Simulation summary

Compound & Symmetry & Functional & Result \\
\hline
Ca$_2$Pd$_2$Al & C2/c, #15 & r²SCAN & electrons per atom (filled shells, Pd 4d) 9.5; band centre from the Fermi level (filled shells, Pd 4d) -3.27 eV; electrons per atom (filled shells, Al 3p) 2.6; band centre from the Fermi level (filled shells, Al 3p) -2.32 eV \\
Cs3Ac3USe8 & #166 & r²SCAN+rVV10 & electrons per atom (filled shells, U 5f) 2.9; band centre from the valence band top (filled shells, U 5f) -0.59 eV; electrons per atom (filled shells, Se 4p) 4.7; band centre from the valence band top (filled shells, Se 4p) -1.96 eV \\
MgAgGa$_2$ & P4/mmm, #123 & r²SCAN & electrons per atom (filled shells, Ag 4d) 9.8; band centre from the Fermi level (filled shells, Ag 4d) -5.54 eV; electrons per atom (filled shells, Ga 4s) 1.4; band centre from the Fermi level (filled shells, Ga 4s) -6.13 eV; electrons per atom (filled shells, Ga 4p) 2.5; band centre from the Fermi level (filled shells, Ga 4p) -3.61 eV \\
La$_2$MgAg$_3$In$_4$ & P-4m2, #115 & r²SCAN & electrons per atom (filled shells, In 5s) 1.3; band centre from the Fermi level (filled shells, In 5s) -5.61 eV; electrons per atom (filled shells, In 5p) 2.5; band centre from the Fermi level (filled shells, In 5p) -2.09 eV \\